Simulation summary

NiGeO3 (R-3); r2SCAN+U+rVV10; computed least direct gap 3.81 eV